Simulation summary

Mo3W5N8 (No. 12); HSE06 hybrid DFT (remark: doubtful: it includes the strain energy of another functional's geometry); enthalpy of mixing ΔH_mix from the P63/mmc end members MoN and WN 2.693 meV/atom